With r²SCAN, we obtain for Ag<sub>3</sub>SbF<sub>12</sub> (P-1, triclinic) an effective density of states in the valence band at room temperature of 2.2e+20 cm⁻³, a VB1–VB2 splitting in the spin channel of the VBM of 0.58 eV and a depth of the opposite-spin valence-band top below the VBM of 0.17 eV. With r2SCAN+rVV10, we obtain for BaIn<sub>2</sub>As<sub>2</sub> (P6<sub>3</sub>/mmc, hexagonal) a nearest-neighbour In–As distance of 2.73 Å and a nearest-neighbour Ba–As distance of 3.27 Å. With r²SCAN, we obtain for YMn2GaC (Cmcm) a partial DOS of Y 4d states at E<sub>F</sub> per eV and Y atom of 0.27, a partial DOS of Mn 3d states at E<sub>F</sub> per eV and Mn atom of 0.47, a partial DOS of Ga 4s states at E<sub>F</sub> per eV and Ga atom of 0.016, a partial DOS of Ga 4p states at E<sub>F</sub> per eV and Ga atom of 0.16 and a partial DOS of C 2p states at E<sub>F</sub> per eV and C atom of 0.11. Calculations on PtGeSe (Pca2<sub>1</sub>, orthorhombic) with r²SCAN yield a hydrostatic pressure coefficient of the energy gap of 27.1 meV/GPa, a theoretical hydrostatic deformation potential of the gap (dE_g/dlnV) of -3.62 eV, a theoretical dE_g^dir/d ln V of -4.74 eV and a bulk modulus of elasticity of 134 GPa.